Computed values

GaNbO4 (Pnc2), (010) surface, 9.3 Å film by GGA-PBEsol → calculated smallest direct gap 3.098 eV